DFT results

We ran PBEsol on HSE06 geometries on the Ti_Ga–Zn_Ga complex in beta-gallium oxide (space group No. 12) (charge +1, spin 1/2, on the Ga site with 4 O at a mean 1.84 Å and the Ga site with 6 O at a mean 2.00 Å, about C1 symmetry, nucleus: Zn with 4 O at 1.90 to 1.99 Å, part of the defect, 1.99 Å from the atom with the most spin) (remark: the isotropic part lacks core polarization) and found that its ⁶⁷Zn Fermi contact parameter a is -9.91 MHz and its axial component (A∥ − A_iso)/2 of the ⁶⁷Zn hyperfine tensor is -1.97 MHz.